Relaxed structures from a DFT study of the gas-phase protolysis BBr3 + HN(CH3)2 → BBr2N(CH3)2 + HBr

They can include metastable forms and fragments. Learned potentials proposed many of the starting structures.

The reactants' complex (1 B, 3 Br, 2 C, 7 H and 1 N atoms, singlet), relaxed in ωB97X-D3(BJ):
14
pbc="F F F"
Br -1.455 0.468 -2.493
B -0.281 -0.638 -1.316
Br -1.043 -2.477 -1.154
Br 1.608 -0.652 -1.93
C 0.096 1.452 0.199
H 1.158 1.494 -0.071
H -0.487 2.026 -0.528
H -0.054 1.847 1.213
N -0.335 0.027 0.16
H -1.33 -0.005 0.387
C 0.396 -0.748 1.201
H 0.242 -0.272 2.18
H 1.461 -0.745 0.942
H 0.026 -1.778 1.211
